Computed values

formula & case & theory & remark & result \\
\hline
p(2×2)-reconstructed Si(100) slab (initially adsorbate-free, tilted dimers) with HF added at an areal density of 5.1 nm⁻² & recoil ejection of F from the surface, kick along the outward normal to the F atom, which has 1 F-Si bond to the surface and is outermost, 1.18 nm² cell at 0 K & RPBE on r²SCAN geometries & the same calculation in r2SCAN missed its lab check on differences between elements' cohesive energies & frozen-atom removal energy (to take neutral F far away with every atom frozen) 5.91 eV \\
amorphous SiO2 with 4.1 Si-CH3 per nm² & recoil ejection of O from the surface, kick along the outward normal to the O atom, which has 2 O-Si bonds to the surface and lies 1.86 Å below the highest atom, 1.45 nm² cell at 0 K & r²SCAN+rVV10 on r²SCAN geometries & not checked against measurements; a learned potential made the glass & frozen-atom removal energy (to take neutral O far away with every atom frozen) 9.15 eV \\